Calculated properties

Crystal	Space group	System	Theory	Remark	Formation energy [eV]
anti-NiAs-type niobium(III) nitride	-	neutral nitrogen self-interstitial (Nᵢ), 36-atom supercell, Nb-rich conditions	PBEsol	-	6.75
GaAl₅N₆	Cm	neutral nitrogen vacancy (V_N) (site 4 of 6), 24-atom simulation cell, with respect to the elemental phases	PBE	-	4.22
Al₆P₃As₂Sb	C2	neutral phosphorus vacancy (V_P) (site 2 of 2), 36-atom simulation cell, with respect to the elemental phases	MACE-MPA-0 (machine-learned potential)	-	3.41
Na₅C₃N₆	Im3̄m	neutral sodium vacancy (V_Na) (site 2 of 2), 28-atom simulation cell, with respect to the elemental phases	RPBE	doubtful: it includes the strain energy of another functional's geometry	3.09